1. Ga7NAs6 [R3]: PET-OMat-S (machine-learned potential) stiffness matrix element C44 37.98 GPa, Poisson's ratio from the Hill-averaged bulk and shear moduli 0.233, Vickers hardness (empirical model) 6.530 GPa, longitudinal acoustic velocity (polycrystalline average) 4.870 km/s, isotropic aggregate VS 2.873 km/s, θD^el 340.6 K